Simulation summary

gaseous CCl2BrI⁺, doublet, cation of: bromodichloroiodomethane
functional: ωB97X-D3(BJ)
remark: the ion is at best metastable
Cl-C-I angle: 113 degrees